formula & space group & system & theory & remark & heat of solution of Rh from bulk rhodium [eV] \\
\hline
Nb & Im-3m & Rh on a lattice site & RPBE on r²SCAN geometries & not checked against measurements & -1.26 \\